{"formula": "MnCo3Ga2", "sg": "Cmmm", "case": "(010) surface plane, 17.8-Å-thick slab", "xc": "HSE", "remark": "doubtful", "vacuum work function [eV]": 4.59}